Computed values

r2SCAN on rescaled PBEsol geometries run on cobalt (Co) [P63/mmc], brittle cleavage along a (0001) sheet of Al solutes occupying Co lattice sites, 4.78 Al atoms/nm² (1 per 4 primitive surface cells), charge-neutral supercell, cleaved between atomic layers 1.98 Å apart (remark: not checked against measurements) finished: relaxed cleavage energy (sum over both faces) = 3.93 J m⁻²
PBEsol on rescaled r2SCAN geometries run on aluminum (Al) [Fm-3m], brittle cleavage along a (111) sheet of Se solutes occupying Al lattice sites, 3.63 Se atoms/nm² (1 per 4 primitive surface cells), charge-neutral supercell, cleaved between atomic layers 2.30 Å apart (remark: not checked against measurements) finished: relaxed cleavage energy (sum over both faces) = 1.112 J m⁻²
r²SCAN run on copper (Cu) [Fm-3m], brittle cleavage along a (111) sheet of Ni solutes occupying Cu lattice sites, 4.52 Ni atoms/nm² (1 per 4 primitive surface cells), charge-neutral supercell, cleaved between atomic layers 2.06 Å apart (remark: not checked against measurements) finished: relaxed cleavage energy (sum over both faces) = 3.33 J m⁻²